DFT results

We ran HSE06 + Boltzmann transport with a constant relaxation time on beta′-AgCd (r2SCAN lattice parameters and atomic positions) (remark: the same calculation in r2SCAN missed its lab check on Hall coefficients for a constant mean free path; the lattice has imaginary phonons at 295 K in one or more functionals; the mean Hall coefficient's sign depends on the scattering that is assumed) and found that its ordinary R_H (295 K, B → 0) is -0.045 ×10⁻¹⁰ m³/C.
When gaseous Fe(CO)5⁺ (doublet, cation of: pentacarbonyliron) is calculated with ωB97X-D3(BJ), the center-to-ligand d_min(Fe–C) is 1.894 Å, the longest Fe–C distance from the central atom to a ligand is 1.940 Å, the smallest C–Fe–C bond angle is 89 degrees and the max. bond angle C-Fe-C is 168 degrees.
When O in place of one Rh atom 2.2 Å below the stepped Rh(211) surface (O relaxes off the site) is calculated with rev-vdW-DF2 (remark: metastable, as the impurity lies over 1 eV lower away from the site), the height h of O above the top atoms of the bare surface is -3.16 Å, the displacement Δr of O from its nominal lattice site is 0.98 Å, the r(O–nearest Rh) is 1.98 Å, the Bader net atomic charge Q(O) is -0.75 e and the maximum displacement of the host atoms is 0.14 Å.
When PtTe (R-3m) (r2SCAN structure) is calculated with HSE06 (remark: without dispersion, so weakly bound layers or chains may lie too far apart), the resistivity–mean free path product for transport along a, constant-λ approximation is 10.5 ×10⁻¹⁶ Ω m², the ρλ along the c axis at constant λ is 20.0 ×10⁻¹⁶ Ω m² and the resistivity-mean free path product ρλ in the constant-λ approximation (from the orientationally averaged conductivity) is 12.4 ×10⁻¹⁶ Ω m².
We ran r²SCAN on HSE06 geometries on Ti on Si's site next to interstitial H in beta-Si3N4 (P63/m) (charge -2, spin 1/2, about Cs symmetry, nucleus: N with 2 Si at 1.69 Å and 1 Ti at 2.07 Å, 2.07 Å from the atom with the most spin) (remark: in a test radical the isotropic part was over 25% off the all-electron value) and found that its a_iso(¹⁴N) is -4.04 MHz and its nitrogen-14 anisotropic hyperfine parameter (A∥ − a)/2 is -0.56 MHz.
We ran LAK + Landauer transport on Cu impurity at the hcp Ru (11-23)[1-100] symmetric tilt GB (substitutional (Ru replaced), solute loading 3.63 atoms per nm²) (remark: the same calculation in r2SCAN missed its lab check on pure metals' clean boundaries; may not be converged) and found that its added area-specific resistance vs. the undoped boundary is -0.014 fΩ m², its RA product is 0.643 fΩ m², its mean probability of electron backscattering at the interface is 52.9 % and its Landauer conductance divided by cross-sectional area is 0.8228 ×10¹⁵ S/m².
When w-ZnO ((0001)-oriented film at +3% epitaxial strain, biaxial, uniform switching through the hexagonal layered (h-BN-type) phase) is calculated with LDA, the spontaneous polarization P_s (half the switched charge along c) is 75.0 μC/cm².
We ran optB88-vdW//rev-vdW-DF2 on incoming H atom adsorbed on Mo(110) with 4.6 CN per nm² already on the surface (in-plane cell area 1.75 nm²) (remark: the same calculation in rev-vdW-DF2 missed its lab check on clean surfaces; the clean surface's cell may differ in width) and found that its shift in adsorption energy vs. the clean surface (positive if weaker) is 0.20 eV.
We ran r²SCAN+rVV10 on (Ca, Ta)-codoped w-AlN with Ca on 16.7% and Ta on 8.33% of cation sites (stress-free, Al36Ca8Ta4N48 SQS supercell, one configuration) and found that its Al effective coordination number is 3.9, its mean bond length of aluminum atoms is 1.904 Å, its Ca effective coordination number is 4.0, its mean bond length of calcium atoms is 2.254 Å, its Ta effective coordination number is 3.9 and its mean bond length of tantalum atoms is 1.949 Å.
When the second transition state in the aqueous cleavage of the Si-N bond of Si(OH)3-N(SiH3)2 (a cluster model of silicon nitride) by water (helped by ethylenediamine) (3 further explicit waters, etchant at 1 mol/L, associative path; at this point: H transfer) is calculated with B3LYP-D4/C-PCM, the length of the Si–N bond to the leaving group is 1.988 Å and the imaginary frequency magnitude is 1125 1/cm.
We ran r²SCAN+rVV10 on a free-standing (110) film of 4 cation layers cut from tetragonal (P42/nmc) ZrO2 (indexed on a 3.6 × 3.6 × 5.2 Å cell, bare, held to its symmetry) (remark: the same calculation in HSE06 missed its lab check; keeps its phase only while its symmetry is held; the k-mesh can miss a band edge) and found that its ionization energy from the bulk VBM averaged over both surfaces is 8.17 eV.
When a Cl atom (bonded to 3 W of the surface; one of 2 alike) of reacted TiCl4 (split into Cl2Ti (on W) and 2 × Cl (on W)) on bare W(110) slab (adsorbed at an areal density of 0.88/nm²) is calculated with RPBE ΔSCF on r²SCAN+rVV10 geometries (remark: not checked against measurements; other products may be lower), the ΔBE(Cl 2p3/2) vs. Cl bonded to Ti in TiCl4(g) (adsorbate-free surface work function Φ added) is -1.59 eV.